Calculated properties

Crystal	Space group	Case	Method	Remark	Result
baddeleyite (zirconia)	-	vanadium dopant on a zirconium site, charge -1, spin 1, about C1 symmetry, nucleus: O with 1 V at 2.02 Å and 2 Zr at 2.03 to 2.13 Å, 2.02 Å from the atom with the most spin	r2SCAN on HSE06 geometries	in a test radical the isotropic part was over 25% off the all-electron value	isotropic ¹⁷O hyperfine coupling a -0.15 MHz; axial ¹⁷O hyperfine coupling b (A∥ = a + 2b) -1.15 MHz
monoclinic HfO2	P21/c	Sc on Hf's site next to W on Hf's site, charge +2, spin 1/2, about C1 symmetry, nucleus: O with 1 W at 1.98 Å, 1 Hf at 2.10 Å and 1 Sc at 2.10 Å, 2.75 Å from the atom with the most spin	DD-PBE0 on HSE06 geometries	-	isotropic ¹⁷O hyperfine coupling a -6.10 MHz; axial ¹⁷O hyperfine coupling b (A∥ = a + 2b) -4.73 MHz; quadrupole coupling eQVzz/h of ¹⁷O -3.03 MHz; net spin on the atom (in its Voronoi cell) 0.026 electrons
α-alumina	R-3c	calcium dopant on an aluminum site complexed with a calcium dopant on an aluminum site (CaAl–CaAl), charge -1, spin 1/2, about C1 symmetry, nucleus: O with 2 Al at 1.85 to 1.92 Å and 2 Ca at 2.12 to 2.22 Å, with the most spin	r2SCAN on HSE06 geometries	in a test radical the isotropic part was over 25% off the all-electron value	isotropic ¹⁷O hyperfine coupling a -86.8 MHz; axial ¹⁷O hyperfine coupling b (A∥ = a + 2b) -76.6 MHz
monoclinic gallium oxide	-	carbon dopant on an oxygen site complexed with a zinc dopant on a gallium site (CO–ZnGa), charge 0, spin 1/2, on the Ga site with 4 O at a mean 1.84 Å and the O site with 3 Ga at a mean 1.87 Å, about C1 symmetry, nucleus: O with 1 Zn at 1.95 Å and 3 Ga at 1.97 to 2.02 Å, 2.92 Å from the atom with the most spin	r2SCAN on HSE06 geometries	in a test radical the isotropic part was over 25% off the all-electron value	isotropic ¹⁷O hyperfine coupling a -15.5 MHz; axial ¹⁷O hyperfine coupling b (A∥ = a + 2b) -6.24 MHz